{"compound": "AgNaIBr", "space_group": "R3m", "method": "DFT-PBEsol", "heat of formation [eV/atom]": -0.93}
{"compound": "Ba3SrO2Cl4", "space_group": "Cm", "method": "MACE-MPA-0 (machine-learned potential)", "heat of formation [eV/atom]": -2.70}
{"compound": "MoW2N3", "space_group": "Imm2", "system": "ordered Imm2 structure with 50% unlike-atom pairs", "method": "DFT-PBEsol", "heat of formation [eV/atom]": -0.39}
{"compound": "MgSiN2", "space_group": "R3m", "method": "PET-OMAD-S (machine-learned potential)", "heat of formation [eV/atom]": -0.95}
{"compound": "V2ScRbO7", "space_group": "P2/c", "method": "PBE+U", "heat of formation [eV/atom]": -2.72}
{"compound": "Sn8CuAu", "space_group": "C222", "method": "DFT (r2SCAN)", "remark": "doubtful: it includes the strain energy of another functional's geometry", "heat of formation [eV/atom]": 0.09}
{"compound": "Sn3Mg5Rb2", "space_group": "I4/mmm", "method": "DFT-PBEsol", "heat of formation [eV/atom]": -0.24}
{"compound": "In7N2P3As2", "space_group": "Cm", "method": "DFT-PBEsol", "heat of formation [eV/atom]": -0.06}
{"compound": "GaIn3Te2Se2", "space_group": "P3m1", "method": "PET-OMAD-S+D3(BJ) (machine-learned potential)", "heat of formation [eV/atom]": -0.32}
{"compound": "AgNiPdSn", "space_group": "Amm2", "method": "r2SCAN+rVV10", "remark": "doubtful: it includes the strain energy of another functional's geometry", "heat of formation [eV/atom]": -0.18}
{"compound": "AgMo3", "space_group": "P2/m", "method": "DFT (LDA)", "heat of formation [eV/atom]": 0.37}
{"compound": "cubic RuSrO3", "space_group": "Pm-3m", "method": "SevenNet-l3i5 (machine-learned potential)", "remark": "not the ground state", "heat of formation [eV/atom]": -1.73}